- Se4 Te2 W3 (space group No. 187), p-type carriers: HSE06 + SOC Seebeck coefficient at 900 K (doping 1e+18 per cm³) 3 μV/K
- tetragonal SrBi2Ta2O9, p-type carriers: HSE06 + SOC Seebeck coefficient at 900 K (doping 1e+18 per cm³) 828 μV/K, Seebeck coefficient at 900 K (doping 1e+19 per cm³) 629 μV/K, Seebeck coefficient at 900 K (doping 1e+20 per cm³) 431 μV/K, Seebeck coefficient at 900 K (doping 1e+21 per cm³) 233 μV/K
- Mg1 O4 Sn1 Zn1 (space group No. 74), p-type carriers: HSE06 + SOC Seebeck coefficient at 900 K (doping 1e+18 per cm³) 884 μV/K, Seebeck coefficient at 900 K (doping 1e+19 per cm³) 685 μV/K, Seebeck coefficient at 900 K (doping 1e+20 per cm³) 487 μV/K, Seebeck coefficient at 900 K (doping 1e+21 per cm³) 292 μV/K
- Cl6 Pb1 Rb2 (space group No. 225), p-type carriers: HSE06 + SOC Seebeck coefficient at 900 K (doping 1e+18 per cm³) 873 μV/K, Seebeck coefficient at 900 K (doping 1e+19 per cm³) 675 μV/K, Seebeck coefficient at 900 K (doping 1e+20 per cm³) 477 μV/K, Seebeck coefficient at 900 K (doping 1e+21 per cm³) 280 μV/K
- Bi2MgF12 (space group P-1), holes: HSE06 + SOC (remark: The holes are so heavy that they may hop rather than move in bands, which the calculation assumes) Seebeck coefficient at 900 K (doping 1e+18 per cm³) 882 μV/K, Seebeck coefficient at 900 K (doping 1e+19 per cm³) 683 μV/K, Seebeck coefficient at 900 K (doping 1e+20 per cm³) 485 μV/K, Seebeck coefficient at 900 K (doping 1e+21 per cm³) 289 μV/K
- Sr3Ca3SnS8 (space group R-3m), holes: HSE06 + SOC Seebeck coefficient at 900 K (doping 1e+18 per cm³) 758 μV/K, Seebeck coefficient at 900 K (doping 1e+19 per cm³) 560 μV/K, Seebeck coefficient at 900 K (doping 1e+20 per cm³) 364 μV/K, Seebeck coefficient at 900 K (doping 1e+21 per cm³) 184 μV/K
- Bi2 Ge2 Se5 (space group No. 164), CB electrons: HSE06 + SOC Seebeck coefficient at 900 K (doping 1e+18 per cm³) 44 μV/K
- strontium hexaaluminate (SrAl12O19), p-type carriers: HSE06 + SOC Seebeck coefficient at 900 K (doping 1e+18 per cm³) 672 μV/K, Seebeck coefficient at 900 K (doping 1e+19 per cm³) 474 μV/K, Seebeck coefficient at 900 K (doping 1e+20 per cm³) 277 μV/K, Seebeck coefficient at 900 K (doping 1e+21 per cm³) 97 μV/K
- Al6 O11 Sr2 (space group No. 58), CB electrons: HSE06 + SOC Seebeck coefficient at 900 K (doping 1e+18 per cm³) -528 μV/K, Seebeck coefficient at 900 K (doping 1e+19 per cm³) -331 μV/K, Seebeck coefficient at 900 K (doping 1e+20 per cm³) -148 μV/K
- ordered Sc2Te2.5S0.5 (space group No. 12), p-type carriers: r2SCAN + SOC (remark: The undoped crystal's own electrons and holes change the coefficient by 10 μV/K or more up to 10²¹ per cm³ at 300 K, up to 10²¹ at 600 K and up to 10²¹ at 900 K, and the second set's often at heavier doping and lower temperature too. Those values, of which some even have their sign reversed, hang on the overlap, and on giving electrons and holes the same relaxation time. r2SCAN can close a real gap) Seebeck coefficient at 900 K (doping 1e+18 per cm³) -5 μV/K, Seebeck coefficient at 900 K (doping 1e+19 per cm³) -5 μV/K, Seebeck coefficient at 900 K (doping 1e+20 per cm³) -1 μV/K
- Hf2CuGe4 (space group Cmcm), electrons: r2SCAN + SOC (remark: The undoped crystal's own electrons and holes change the coefficient by 10 μV/K or more up to 10²⁰ per cm³ at 300 K, up to 10²¹ at 600 K and up to 10²¹ at 900 K, and the second set's often at heavier doping and lower temperature too. Those values, of which some even have their sign reversed, hang on the overlap, and on giving electrons and holes the same relaxation time) Seebeck coefficient at 900 K (doping 1e+18 per cm³) 12 μV/K
- Ga2 Ir1 (space group No. 63), p-type carriers: HSE06 + SOC Seebeck coefficient at 900 K (doping 1e+21 per cm³) 2 μV/K